DFT results

1. NaMgSb in P4/nmm: PET-OMAD-S (machine-learned potential) second-order elastic constant C44 12.35 GPa, polycrystalline Poisson's ratio ν (Hill average) 0.262, longitudinal wave speed c_L in a polycrystal 3.697 km/s, polycrystalline transverse sound velocity 2.101 km/s, Debye temperature (elastic) 231.9 K
2. Co₂RuTa in P4/mmm, #123: SevenNet-l3i5 (machine-learned potential) second-order elastic constant C44 59.62 GPa, polycrystalline Poisson's ratio ν (Hill average) 0.403, longitudinal wave speed c_L in a polycrystal 4.738 km/s, polycrystalline transverse sound velocity 1.911 km/s, Debye temperature (elastic) 272.6 K
3. Ir₃Si in Pm3̄m, #221: DFT-PBE second-order elastic constant C44 173.6 GPa, polycrystalline Poisson's ratio ν (Hill average) 0.307, longitudinal wave speed c_L in a polycrystal 5.189 km/s, polycrystalline transverse sound velocity 2.736 km/s, Debye temperature (elastic) 377.0 K
4. RuCoGa2 in P4/mmm: PET-OMAD-S (machine-learned potential) second-order elastic constant C44 104.5 GPa, polycrystalline Poisson's ratio ν (Hill average) 0.301, longitudinal wave speed c_L in a polycrystal 5.553 km/s, polycrystalline transverse sound velocity 2.960 km/s, Debye temperature (elastic) 424.7 K
5. Li₂NaP in Fm3̄m, #225: DFT (LDA) second-order elastic constant C44 38.41 GPa, polycrystalline Poisson's ratio ν (Hill average) 0.201, longitudinal wave speed c_L in a polycrystal 6.719 km/s, polycrystalline transverse sound velocity 4.109 km/s, Debye temperature (elastic) 555.8 K
6. half-Heusler MgPtSb in F-43m: DFT-PBEsol second-order elastic constant C44 40.86 GPa, polycrystalline Poisson's ratio ν (Hill average) 0.336, longitudinal wave speed c_L in a polycrystal 4.089 km/s, polycrystalline transverse sound velocity 2.034 km/s, Debye temperature (elastic) 248.0 K
7. PtMo₂Ti in P4₂/mmc, #131: EAM (force field) second-order elastic constant C44 62.33 GPa, polycrystalline Poisson's ratio ν (Hill average) 0.334, longitudinal wave speed c_L in a polycrystal 5.345 km/s, polycrystalline transverse sound velocity 2.669 km/s, Debye temperature (elastic) 351.1 K
8. hexagonal NbB₂, at 4 GPa: PET-OMAD-S (machine-learned potential) second-order elastic constant C44 230.4 GPa, polycrystalline Poisson's ratio ν (Hill average) 0.200, longitudinal wave speed c_L in a polycrystal 8.578 km/s, polycrystalline transverse sound velocity 5.255 km/s, Debye temperature (elastic) 831.4 K [experiment: NbB2 (P6/mmm) at ambient pressure: Debye temperature 617 K (calorimetric, low-temperature heat capacity)]
9. MoGeC₂ in R3m, #160: PET-MAD-S 1.6 (machine-learned potential) second-order elastic constant C44 70.53 GPa, polycrystalline Poisson's ratio ν (Hill average) 0.295, longitudinal wave speed c_L in a polycrystal 6.803 km/s, polycrystalline transverse sound velocity 3.667 km/s, Debye temperature (elastic) 525.8 K
10. GaB₂P₃ in P3m1, #156: DFT (LDA) second-order elastic constant C44 79.91 GPa, polycrystalline Poisson's ratio ν (Hill average) 0.224, empirically predicted hardness H_V 13.20 GPa, longitudinal wave speed c_L in a polycrystal 8.163 km/s, polycrystalline transverse sound velocity 4.870 km/s, Debye temperature (elastic) 668.4 K
11. Zn₂HgS₂Te in P3m1, #156: Stillinger-Weber (force field) second-order elastic constant C44 25.88 GPa, polycrystalline Poisson's ratio ν (Hill average) 0.333, longitudinal wave speed c_L in a polycrystal 4.654 km/s, polycrystalline transverse sound velocity 2.328 km/s, Debye temperature (elastic) 267.6 K
12. MgGeP₂ in I4̄2d, #122: PET-OMAD-S (machine-learned potential) second-order elastic constant C44 41.29 GPa, polycrystalline Poisson's ratio ν (Hill average) 0.306, longitudinal wave speed c_L in a polycrystal 5.970 km/s, polycrystalline transverse sound velocity 3.157 km/s, Debye temperature (elastic) 375.3 K
13. Al₃NP₂ in P3m1, #156: SevenNet-0 (machine-learned potential) second-order elastic constant C44 38.08 GPa, polycrystalline Poisson's ratio ν (Hill average) 0.342, empirically predicted hardness H_V 5.587 GPa, longitudinal wave speed c_L in a polycrystal 7.776 km/s, polycrystalline transverse sound velocity 3.809 km/s, Debye temperature (elastic) 495.1 K
14. Nb₃Ti in P4/mmm, #123: DFT (r2SCAN) second-order elastic constant C44 -1.10 GPa, orientationally averaged unscreened plasma frequency 6.937 eV, Drude plasma frequency for light polarized in the basal plane 7.242 eV, c-axis unscreened plasma energy 6.282 eV, directionally averaged resistivity–mean free path product 4.871 10⁻¹⁶ Ω m², in-plane ρλ product 4.468 10⁻¹⁶ Ω m²
15. In₂Zn in Fm3̄m, #225: DFT-PBE second-order elastic constant C44 13.08 GPa, polycrystalline Poisson's ratio ν (Hill average) 0.361, longitudinal wave speed c_L in a polycrystal 3.070 km/s, polycrystalline transverse sound velocity 1.431 km/s, Debye temperature (elastic) 164.1 K
16. chalcopyrite InAgS₂ in I4̄2d, #122: PET-OMAD-S (machine-learned potential) second-order elastic constant C44 22.24 GPa, polycrystalline Poisson's ratio ν (Hill average) 0.384, longitudinal wave speed c_L in a polycrystal 4.032 km/s, polycrystalline transverse sound velocity 1.752 km/s, Debye temperature (elastic) 204.6 K [experiment: Debye temperature 201 K (chalcopyrite)]